We ran r2SCAN-D4//ωB97X-D3(BJ) on an intermediate of the gas-phase ligand exchange Ta((CH3)3CN)(N(CH3)2)3 + BCl3 → Ta((CH3)3CN)(N(CH3)2)2Cl + BCl2N(CH3)2 (singlet state, after bond formation but before bond cleavage) (remark: not checked against measurements) and found that its relative enthalpy at 298 K (vs. separated reactants) is -162.2 kJ/mol. We ran DFT-HSE06 on a V_C-Al_Si pair in zinc-blende SiC (3C polytype, charge 0, spin 1/2, about Cs symmetry, nucleus: C with 4 Si at 1.88 to 1.90 Å, 1.9 Å from the atom with the most spin) and found that its smallest-magnitude principal component of the carbon-13 HFC tensor is 10.3 MHz, its A(¹³C) principal value (second largest in magnitude) is 10.5 MHz, its largest-magnitude principal value of the ¹³C hyperfine tensor is 17.4 MHz and its core spin-polarisation contribution to the ¹³C Fermi contact term is -1.56 MHz. When the reaction Zn-O + H2 → Zn-H + H-O of one molecule with one Zn-O bond in amorphous ZnSnO3 (at one 1.99 Å bond picked as typical, with the attacked Zn bonded to 4 O, and the leaving O to 4 Zn at angles of 90°, 109° and 113° to the bond, with the molecule beside it, before it reacts) is calculated with r2SCAN+rVV10 (remark: a learned potential made the glass), the distance between the attacked Zn and the leaving O is 2.02 Å, the Zn–H distance (attacked atom to the molecule's attacking atom) is 2.15 Å, the d(H_attacking–H_transferred) is 0.76 Å and the r(leaving O···transferred H) is 2.93 Å. We ran DFT-HSE06 on tin hopping between interstitial positions in theta-Al2O3 (path: the lowest for long-range travel along one line, charge 0) (remark: a rival form or path lies close; not checked against measurements) and found that its pressure derivative of the migration barrier, dE_m/dP is 3.3 Å3, its dE_m/dε for in-plane biaxial strain, (001) plane (ε > 0 in tension) is 3 meV/% and its strain sensitivity of the diffusion (migration) barrier, ∂Em/∂ε, uniaxial stress along [100], tension positive is -26 meV/%. When AlN (wurtzite, anion-site occupancy: C 2.08%, O 2.08%) (no applied stress, Al48CN46O supercell, polarity inversion in 48 f.u. via the lowest-energy unconstrained route found) is calculated with HSE06 on r2SCAN+rVV10 geometries, the computed band gap (at the transition state) is 4.98 eV. We ran DFT-HSE06 on H_i in cubic ZnTe (q = -1) and found that its interatomic distance r(H–Te) to the 6th closest Te atom is 3.17 Å. When monoclinic (P21/c) HfO2 with Tb on 18.8% of the cation sites and compensating vacancies on 4.69% of the O sites (stress-free, one quasi-random Hf26Tb6O61 cell) is calculated with r2SCAN+rVV10, the density (ρ) is 9.619 g/cm^3 and the effective frequency of the polar lattice vibrations is 331 cm^-1. When a Zn atom (bonded to 5 O; to 4 O without the defect; 2.62 Å from the defect) at interstitial H (charge -1; as a hydroxyl; nearest metals Zn at 2.2 Å, Zn at 2.5 Å, Zn at 2.6 Å, In at 2.8 Å and In at 2.9 Å) in amorphous In-Zn oxide (In:Zn = 1:2) is calculated with HSE06 on r2SCAN geometries (remark: such values missed their lab check; a learned potential made the glass; it may ionize in a larger cell; metals trap two of the electrons, and in HSE06 such forms are almost never as stable as charge +1), the ⁶⁷Zn quadrupole coupling constant (C_Q) is 16.0 MHz.